Calculated properties

When hexagonal C2TiW (P-6, hexagonal) is calculated with r2SCAN+SOC, the N(E) within ~0.4 eV of EF is 0.553 states/eV per atom.